Simulation summary

WC gives a (100)-oriented intermetallic RhAl₈ surface [I4/mmm] (d_slab = 8.4 Å) (remark: doubtful: it includes the strain energy of another functional's geometry) a surface formation energy of 1.20 J m⁻².

vdW-DF-cx predicts that a neutral missing Pb atom (V_Pb) (site 5 of 5) in CdPb₅Se₃Te₃ [Pmm2] (24-atom simulation cell) has a calculated widest DOS gap near the Fermi level E_F of 0.627 eV and a calculated occupied-unoccupied gap of 0.000 eV.

optB86b-vdW gives the (001) facet of hafnium boride (HfB) [Cmcm] (d_slab = 9.6 Å) (remark: doubtful: it includes the strain energy of another functional's geometry) a surface formation energy of 3.07 J m⁻².

r²SCAN gives Al3PAs2 [C2] a volume per atom of 22.1 Å3/atom.

r2SCAN+SOC predicts that the (010) surface of CsTlTeSe2 [C2/m] (8.1 Å film) has a calculated direct gap E_g,dir of 0.393 eV.

PET-OMAD-S (machine-learned potential) gives a neutral Y vacancy in SrCa2YPt [P4/mmm] (30-atom cell, from the pure elements) a formation energy E_f of 1.14 eV.

SG4 gives ordered Mg₀.₂Cd₀.₈Te [R3m] an electron effective mass m* of 0.08 m₀.

HSE06 predicts that a (110) film of Al2SbBi (about 9 Å thick, with As for the outermost Bi) has a calculated band-gap energy of 1.19 eV.

HSE06 gives strontium tungsten oxide (SrWO₄) [C2/c] (remark: doubtful: the cell isn't fully relaxed) a calculated widest DOS gap near the Fermi level E_F of 6.168 eV and a calculated occupied-unoccupied gap of 6.168 eV.

r²SCAN predicts that substitutional Cr on the Fe site (Cr_Fe) in iron rhodium silicide (FeRh₄Si₂) [R-3m] (1-in-4 replacement) has a substitutional energy of 0.38 eV.

r²SCAN predicts that a neutral missing Ge atom (V_Ge) (3-fold site) in lanthanum platinum germanide (La₃Pt₄Ge₄) [Immm] (33-atom simulation cell) has a density of states within about 0.4 eV of the Fermi energy of 0.608 states/eV per atom.

r²SCAN predicts that barium strontium copper oxide (BaSrCu₂O₃) [P-1] (remark: doubtful) has a hole effective mass (harmonic mean over directions) of 4.153 m₀.

rMS-RPBEl predicts that a (100)-oriented intermetallic Ca₂Ag₃In₂ surface [C2/m] (d_slab = 10.2 Å) has a calculated band-gap energy of 0.00 eV.

HSE06 gives a sheet of TiS2 an ionization potential (IP) of 6.30 eV.

rev-vdW-DF2 predicts that Se₂PtS₆ [C2/m] has a heat of formation of -0.07 eV/atom.

r2SCAN+D3(BJ) predicts that substitutional Sb on the Se site (Sb_Se) (site 8 of 9) in MoNb₄SSe₉ [R3m] (11.1% Sb doping) (remark: doubtful) has a total spin magnetic moment of the cell of 2.453 μB.

MACE-MPA-0 (machine-learned potential) gives MoK₃O₃F₃ [R3] a Hill-averaged shear modulus G_H of 13.78 GPa, an isotropic Young's modulus in the Voigt–Reuss–Hill (VRH) scheme of 34.79 GPa, a c11 of 48.25 GPa, a c12 of 19.82 GPa, a c13 of 14.26 GPa and a c33 of 32.46 GPa.

LDA gives a neutral Se-on-Te antisite (site 1 of 4) in Pb4Sn4Se3Te5 [Cm] (32-atom cell) a calculated occupied-unoccupied gap of 0.058 eV.

r²SCAN gives intermetallic Ba₄PdAu [C2/c] a minimum atomic pair distance r_min of 3.121 Å.

GGA-PBEsol predicts that the (110) surface of Cu2HgGeS2Se2 [Fmm2] (8.4 Å film) has a surface formation energy of 0.58 J m⁻².

r²SCAN predicts that NbHf₄C₂N₃ [C2/m] has a lattice constant a of 10.70 Å, a b lattice parameter of 3.211 Å and a cell length c of 7.872 Å.

GGA-PBEsol gives Ti3MoZn2 [Cmmm] a volume per atom of 15.1 Å3/atom.

PBEsol+DMFT predicts that a (10-10) slab of potassium cobalt chloride (KCoCl₃) (approximately 12 Å thick, indexed in the ordered unit cell, with Cs on the outermost K sites) has a calculated band-gap energy of 3.62 eV.

MEAM (force field) gives intermetallic Fe₂Co₃Ni₄ [C2/m] (remark: doubtful: it relaxed to a cell whose proportions differ from the given one's by over 8%) a volume per atom of 11.2 Å3/atom.

r²SCAN predicts that RhGa4Al [I4/mcm] has a c33 of 211.5 GPa, a c44 of 14.22 GPa, a ν_VRH of 0.367, a speed of sound (longitudinal, polycrystalline) of 4.559 km/s, an isotropic aggregate V_S of 2.088 km/s and a Debye temperature Θ_D from the average sound velocity of 275.6 K.

r²SCAN gives a (100)-oriented intermetallic TiPtNiZn surface [I-4m2] (d_slab = 3.8 Å) an average nearest-neighbor distance of 2.494 Å, a slab thickness d between the centres of the outermost atoms of 2.378 Å and a minimum atomic pair distance r_min of 2.418 Å.

r²SCAN gives Nb14ZnSn [P4/mmm] a density of states within about 0.4 eV of the Fermi energy of 1.013 states/eV per atom.

r2SCAN+rVV10 gives Se substituting for Te (site 1 of 3) in W3MoS5Te3 [P3m1] (1 in 9) a lattice constant a of 3.284 Å, a cell length c of 26.30 Å, a ⟨d_NN⟩ (dopant site, 3-fold coordination) of 2.504 Å and an atomic volume change ΔΩ/Ω_0 of -0.695 %.

HSE06 predicts that barium osmium iron oxide (BaOsFeO₆) [P312] (remark: doubtful) has a largest single-site spin moment (m_max) of 1.243 μB.

r2SCAN+D3(BJ) predicts that substitutional Bi on the W site (Bi_W) in monoclinic WMgO₄ (1-in-8 replacement) (remark: doubtful: it includes the strain energy of another functional's geometry) has a substitutional energy of 8.39 eV.

PET-MAD-S 1.6 (machine-learned potential) predicts that Y4AlZn5 [Amm2] has a volume per atom of 21.5 Å3/atom.

LDA predicts that Cu₃AsS₄ [P-43m] has a density of states within about 0.4 eV of the Fermi energy of 0.388 states/eV per atom.